First-principles data

At the DFT-LDA level, C6H8As2O4 (P21/c) shows an electronic density of states near the Fermi level (within about 0.4 eV) of 0.036 states/eV per atom.
At the rVV10 level, Ta8Nb2MoW (#139) shows an electronic density of states near the Fermi level (within about 0.4 eV) of 1.154 states/eV per atom.